Computed values

At the r2SCAN on r2SCAN+rVV10 geometries level, 2H-stacked MoTe$_2$ (P63/mmc) in which ruthenium substitutes for 4.17% of the molybdenum atoms (impurity density 5.4×10²⁰ cm⁻³) (bulk van der Waals crystal, ordered neutral dopants, lattice fixed at undoped-host r2SCAN+rVV10 values, mm2 (C2v) site, without spin-orbit coupling) (remark: not checked against measurements; another form is close in energy, and other methods may prefer it) shows a host-core-aligned shift of the valence band maximum (VBM) with doping of -0.062 eV, a spectral weight retained by the valence band edge of 86 %, a percentage contribution of ruthenium to the valence band maximum (VBM) of 3.5 %, an energy shift of the bottom of the conduction band on doping, with the cores of the host atoms lined up of -0.008 eV, a spectral weight retained by the conduction band edge of 75 % and a Ru character of the CBM of 4.8 %.

At the LAK on r2SCAN geometries level, CdTe (F-43m) with In on 1.56% of the Cd sites (2.3×10²⁰ cm⁻³) (periodic array of neutral dopants, at the undoped r2SCAN+rVV10 lattice, no spin-orbit coupling) (remark: not checked against measurements; its carriers are neither clearly free nor bound) shows a host-core-aligned shift of the valence band maximum (VBM) with doping of -0.013 eV, a spectral weight retained by the valence band edge of 99 %, a percentage contribution of indium to the valence band maximum (VBM) of 0.1 %, a VB edge exchange splitting (minority spin minus majority spin) of 0.002 eV, an energy shift of the bottom of the conduction band on doping, with the cores of the host atoms lined up of -0.077 eV and a spectral weight retained by the conduction band edge of 87 %.

According to r2SCAN, 4H-SiC (P63mc) doped with 7.6×10²⁰ cm⁻³ Ti (1.56% of the Si sublattice) (dopants: neutral and periodic, site: quasi-cubic, neighbors: 4 C, lattice: undoped r2SCAN, site symmetry: 3m, SOC: off) (remark: not checked against measurements; another form is close in energy, and other methods may prefer it) has a host-core-aligned shift of the valence band maximum (VBM) with doping of -0.045 eV, a spectral weight retained by the valence band edge of 97 %, a percentage contribution of titanium to the valence band maximum (VBM) of 0.9 %, an energy shift of the bottom of the conduction band on doping, with the cores of the host atoms lined up of -0.049 eV, a spectral weight retained by the conduction band edge of 82 % and a Ti character of the CBM of 13 %.

At the LAK on r2SCAN geometries level, AlAs (F-43m) with C on 6.25% of the Al sites (1.4×10²¹ cm⁻³) (periodic array of neutral dopants, at the undoped r2SCAN lattice, no spin-orbit coupling) (remark: not checked against measurements) shows a host-core-aligned shift of the valence band maximum (VBM) with doping of 0.047 eV, a spectral weight retained by the valence band edge of 95 %, a percentage contribution of carbon to the valence band maximum (VBM) of 1.2 %, a VB edge exchange splitting (minority spin minus majority spin) of 0.032 eV, an energy shift of the bottom of the conduction band on doping, with the cores of the host atoms lined up of -0.038 eV and a spectral weight retained by the conduction band edge of 90 %.

According to TASK on r2SCAN geometries, rutile-phase GeO$_2$ (space group P42/mnm) with 6.25% of the Ge atoms replaced by Si (2.2×10²¹ cm⁻³) (periodic dopants in the neutral charge state, lattice vectors of the r2SCAN-relaxed undoped host, spin-orbit effects omitted) (remark: not checked against measurements) has a host-core-aligned shift of the valence band maximum (VBM) with doping of 0.039 eV, a spectral weight retained by the valence band edge of 99 %, a percentage contribution of silicon to the valence band maximum (VBM) of 0.0 %, an energy shift of the bottom of the conduction band on doping, with the cores of the host atoms lined up of 0.051 eV, a spectral weight retained by the conduction band edge of 99 % and a Si character of the CBM of 1.5 %.

At the HSE06 on r2SCAN geometries level, Ge-substituted InAlP$_2$ (P-4m2, 12.5% of the In sublattice, dopant concentration 1.4×10²¹ cm⁻³) (ordered alloy, periodic dopants in charge state q = 0, undoped lattice parameters from r2SCAN, w/o SOC) (remark: not checked against measurements) shows a host-core-aligned shift of the valence band maximum (VBM) with doping of -0.053 eV, a spectral weight retained by the valence band edge of 96 %, a percentage contribution of germanium to the valence band maximum (VBM) of 0.8 %, a VB edge exchange splitting (minority spin minus majority spin) of 0.030 eV, an energy shift of the bottom of the conduction band on doping, with the cores of the host atoms lined up of -0.091 eV and a spectral weight retained by the conduction band edge of 97 %.

At the r2SCAN level, BP (F-43m) with Si on 1.56% of the B sites (6.7×10²⁰ cm⁻³) (periodic array of neutral dopants, at the undoped r2SCAN lattice, no spin-orbit coupling) (remark: not checked against measurements) shows a host-core-aligned shift of the valence band maximum (VBM) with doping of -0.025 eV, a spectral weight retained by the valence band edge of 100 %, a percentage contribution of silicon to the valence band maximum (VBM) of 0.5 %, an energy shift of the bottom of the conduction band on doping, with the cores of the host atoms lined up of -0.072 eV, a spectral weight retained by the conduction band edge of 98 % and a Si character of the CBM of 2.1 %.

According to HSE06 on r2SCAN geometries, hafnium-doped c-SrTiO$_3$ (Pm-3m) (Hf on 12.5% of Ti sites, 2.1×10²¹ Hf atoms per cm³) (periodic dopants in the neutral charge state, lattice vectors of the r2SCAN-relaxed undoped host, spin-orbit effects omitted) (remark: not checked against measurements; forms that distort the whole host were lower) has a host-core-aligned shift of the valence band maximum (VBM) with doping of -0.052 eV, a spectral weight retained by the valence band edge of 100 %, a percentage contribution of hafnium to the valence band maximum (VBM) of 0.0 %, an energy shift of the bottom of the conduction band on doping, with the cores of the host atoms lined up of 0.065 eV, a spectral weight retained by the conduction band edge of 74 % and a Hf character of the CBM of 0.7 %.

According to TASK on r2SCAN geometries, Zn2SnO4 (P4122) with Ti on 3.12% of the Zn sites (7.7×10²⁰ cm⁻³) (periodic array of neutral dopants, site beside 6 O, at the undoped r2SCAN lattice, no spin-orbit coupling) (remark: not checked against measurements) has a host-core-aligned shift of the valence band maximum (VBM) with doping of -0.026 eV, a spectral weight retained by the valence band edge of 90 %, a percentage contribution of titanium to the valence band maximum (VBM) of 0.0 %, a VB edge exchange splitting (minority spin minus majority spin) of 0.000 eV, an energy shift of the bottom of the conduction band on doping, with the cores of the host atoms lined up of -0.042 eV and a spectral weight retained by the conduction band edge of 86 %.

According to LAK on r2SCAN+rVV10 geometries, 2H-MoSe2 (P63/mmc) with F on 6.25% of the Se sites (2.0×10²¹ cm⁻³) (bulk layered crystal, periodic array of neutral dopants, at the undoped r2SCAN+rVV10 lattice, site symmetry m, no spin-orbit coupling) (remark: not checked against measurements; another form is close in energy, and other methods may prefer it) has a host-core-aligned shift of the valence band maximum (VBM) with doping of -0.039 eV, a spectral weight retained by the valence band edge of 94 %, a percentage contribution of fluorine to the valence band maximum (VBM) of 0.6 %, a VB edge exchange splitting (minority spin minus majority spin) of 0.052 eV, an energy shift of the bottom of the conduction band on doping, with the cores of the host atoms lined up of 0.006 eV and a spectral weight retained by the conduction band edge of 60 %.

According to r2SCAN, BP:S (F-43m, [S] = 1.3×10²¹ cm⁻³, 3.12% of the P sublattice) (periodic dopants in the neutral charge state, lattice vectors of the r2SCAN-relaxed undoped host, spin-orbit effects omitted) (remark: not checked against measurements) has a host-core-aligned shift of the valence band maximum (VBM) with doping of -0.081 eV, a spectral weight retained by the valence band edge of 99 %, a percentage contribution of sulfur to the valence band maximum (VBM) of 1.1 %, an energy shift of the bottom of the conduction band on doping, with the cores of the host atoms lined up of -0.089 eV, a spectral weight retained by the conduction band edge of 98 % and a S character of the CBM of 4.2 %.

At the LAK on r2SCAN geometries level, O-doped SiGe (F-43m, 3.7×10²⁰ cm⁻³, 1.56% of Si sites substituted) (alloy with chemical order, periodic uncharged dopants, r2SCAN-optimized lattice of the undoped material, site-symmetry group 3m, spin-orbit effects ignored) (remark: not checked against measurements; another form is close in energy, and other methods may prefer it) shows a host-core-aligned shift of the valence band maximum (VBM) with doping of -0.046 eV, a spectral weight retained by the valence band edge of 91 %, a percentage contribution of oxygen to the valence band maximum (VBM) of 0.7 %, an energy shift of the bottom of the conduction band on doping, with the cores of the host atoms lined up of 0.049 eV, a spectral weight retained by the conduction band edge of 91 % and an O character of the CBM of 0.6 %.

According to r2SCAN, InN:S (P6₃mc) with [S] = 4.5×10²⁰ cm⁻³ (1.39% of N sites) (periodic dopants in the neutral charge state, lattice vectors of the r2SCAN-relaxed undoped host, spin-orbit effects omitted) (remark: not checked against measurements) has a host-core-aligned shift of the valence band maximum (VBM) with doping of -0.023 eV, a spectral weight retained by the valence band edge of 99 % and a percentage contribution of sulfur to the valence band maximum (VBM) of 0.3 %.

At the r2SCAN level, Si$_3$Ge (P-4m2) doped with carbon to 3.8×10²⁰ cm⁻³ (1.04% of the silicon sites) (ordered alloy, neutral dopants in periodic images, 4 Si neighbours, cell of undoped host at r2SCAN, -42m, no SOC) (remark: not checked against measurements; another form is close in energy, and other methods may prefer it) shows a host-core-aligned shift of the valence band maximum (VBM) with doping of 0.000 eV, a spectral weight retained by the valence band edge of 98 %, a percentage contribution of carbon to the valence band maximum (VBM) of 0.6 %, an energy shift of the bottom of the conduction band on doping, with the cores of the host atoms lined up of -0.020 eV, a spectral weight retained by the conduction band edge of 98 % and a C character of the CBM of 0.0 %.

According to HSE06 on r2SCAN geometries, α-phase Ga$_2$O$_3$ (space group R-3c) with 3.12% of the Ga atoms replaced by Al (1.3×10²¹ cm⁻³) (periodic dopants in the neutral charge state, lattice vectors of the r2SCAN-relaxed undoped host, spin-orbit effects omitted) (remark: not checked against measurements) has a host-core-aligned shift of the valence band maximum (VBM) with doping of 0.010 eV, a spectral weight retained by the valence band edge of 98 %, a percentage contribution of aluminum to the valence band maximum (VBM) of 0.1 %, an energy shift of the bottom of the conduction band on doping, with the cores of the host atoms lined up of 0.037 eV, a spectral weight retained by the conduction band edge of 100 % and an Al character of the CBM of 0.7 %.

According to HSE06 on r2SCAN geometries, AlSb:Ge (F-43m, [Ge] = 1.1×10²¹ cm⁻³, 6.25% of the Al sublattice) (neutral dopants in a periodic supercell, lattice constants fixed at the undoped r2SCAN+rVV10 values, without SOC) (remark: not checked against measurements; its carriers are neither clearly free nor bound) has a host-core-aligned shift of the valence band maximum (VBM) with doping of -0.033 eV, a spectral weight retained by the valence band edge of 99 % and a percentage contribution of germanium to the valence band maximum (VBM) of 1.2 %.

At the LAK on r2SCAN geometries level, Ia-3 In$_2$O$_3$ with 4.8×10²⁰ Zr atoms/cm³ occupying 1.56% of the In positions (periodic supercell, dopant charge state q = 0, site next to 6 O, undoped r2SCAN cell parameters, site point group 2, SOC not included) (remark: not checked against measurements; another form is close in energy, and other methods may prefer it) shows a host-core-aligned shift of the valence band maximum (VBM) with doping of -0.023 eV, a spectral weight retained by the valence band edge of 96 %, a percentage contribution of zirconium to the valence band maximum (VBM) of 0.0 %, an energy shift of the bottom of the conduction band on doping, with the cores of the host atoms lined up of 0.026 eV, a spectral weight retained by the conduction band edge of 99 % and a Zr character of the CBM of 0.3 %.

According to LAK on r2SCAN geometries, Zn$_2$SnO$_4$ (P$_{4122}$) doped with 3.1×10^21 cm^-3 In on Zn sites (12.5% substitution) (periodic supercell, dopant charge state q = 0, site next to 4 O, undoped r2SCAN cell parameters, site point group 2, SOC not included) (remark: not checked against measurements; another form is close in energy, and other methods may prefer it) has a host-core-aligned shift of the valence band maximum (VBM) with doping of -0.098 eV, a spectral weight retained by the valence band edge of 98 %, a percentage contribution of indium to the valence band maximum (VBM) of 0.4 %, an energy shift of the bottom of the conduction band on doping, with the cores of the host atoms lined up of -0.369 eV, a spectral weight retained by the conduction band edge of 97 % and an In character of the CBM of 14 %.

According to TASK on r2SCAN geometries, BP:Si (F-43m, [Si] = 1.3×10²¹ cm⁻³, 3.12% of the B sublattice) (periodic dopants in the neutral charge state, lattice vectors of the r2SCAN-relaxed undoped host, spin-orbit effects omitted) (remark: not checked against measurements) has a host-core-aligned shift of the valence band maximum (VBM) with doping of -0.047 eV, a spectral weight retained by the valence band edge of 99 %, a percentage contribution of silicon to the valence band maximum (VBM) of 1.1 %, an energy shift of the bottom of the conduction band on doping, with the cores of the host atoms lined up of -0.123 eV, a spectral weight retained by the conduction band edge of 99 % and a Si character of the CBM of 3.1 %.

At the HSE06 on r2SCAN geometries level, Si$_3$Ge (space group P-4m2) in which V replaces 2.08% of the Si atoms (7.5×10²⁰ cm⁻³) (ordered alloy, neutral dopants (periodic supercell), site neighbored by 2 Si and 2 Ge, pristine r2SCAN lattice, site symmetry mm2, spin-orbit coupling excluded) (remark: not checked against measurements; another form is close in energy, and other methods may prefer it) shows a host-core-aligned shift of the valence band maximum (VBM) with doping of -0.163 eV, a spectral weight retained by the valence band edge of 79 %, a percentage contribution of vanadium to the valence band maximum (VBM) of 10 %, a VB edge exchange splitting (minority spin minus majority spin) of 0.166 eV, an energy shift of the bottom of the conduction band on doping, with the cores of the host atoms lined up of 0.064 eV and a spectral weight retained by the conduction band edge of 87 %.

At the r2SCAN level, Tl-doped GaSb (F-43m, 5.5×10²⁰ cm⁻³, 3.12% of Ga sites substituted) (neutral dopants in a periodic supercell, lattice constants fixed at the undoped r2SCAN+rVV10 values, without SOC) (remark: not checked against measurements) shows a host-core-aligned shift of the valence band maximum (VBM) with doping of 0.027 eV, a spectral weight retained by the valence band edge of 98 %, a percentage contribution of thallium to the valence band maximum (VBM) of 1.1 %, an energy shift of the bottom of the conduction band on doping, with the cores of the host atoms lined up of 0.001 eV, a spectral weight retained by the conduction band edge of 100 % and a Tl character of the CBM of 1.1 %.

According to HSE06 on r2SCAN geometries, N-doped InP (F-43m, 6.1×10²⁰ cm⁻³, 3.12% of P sites substituted) (neutral dopants in a periodic supercell, lattice constants fixed at the undoped r2SCAN+rVV10 values, without SOC) (remark: not checked against measurements) has a host-core-aligned shift of the valence band maximum (VBM) with doping of -0.026 eV, a spectral weight retained by the valence band edge of 97 %, a percentage contribution of nitrogen to the valence band maximum (VBM) of 1.4 %, an energy shift of the bottom of the conduction band on doping, with the cores of the host atoms lined up of -0.380 eV, a spectral weight retained by the conduction band edge of 75 % and a N character of the CBM of 4.3 %.

According to LAK on r2SCAN geometries, ZnSe:I (F-43m, [I] = 1.4×10²¹ cm⁻³, 6.25% of the Se sublattice) (periodic dopants in the neutral charge state, lattice vectors of the r2SCAN-relaxed undoped host, spin-orbit effects omitted) (remark: not checked against measurements) has a host-core-aligned shift of the valence band maximum (VBM) with doping of -0.079 eV, a spectral weight retained by the valence band edge of 96 %, a percentage contribution of iodine to the valence band maximum (VBM) of 3.2 %, an energy shift of the bottom of the conduction band on doping, with the cores of the host atoms lined up of -0.026 eV, a spectral weight retained by the conduction band edge of 96 % and an I character of the CBM of 1.7 %.

At the HSE06 on r2SCAN geometries level, AlSb (F-43m) with Cd on 3.12% of the Al sites (5.4×10²⁰ cm⁻³) (periodic array of neutral dopants, at the undoped r2SCAN+rVV10 lattice, no spin-orbit coupling) (remark: not checked against measurements) shows a host-core-aligned shift of the valence band maximum (VBM) with doping of 0.122 eV, a spectral weight retained by the valence band edge of 92 %, a percentage contribution of cadmium to the valence band maximum (VBM) of 2.3 %, an energy shift of the bottom of the conduction band on doping, with the cores of the host atoms lined up of 0.046 eV, a spectral weight retained by the conduction band edge of 98 % and a Cd character of the CBM of 0.8 %.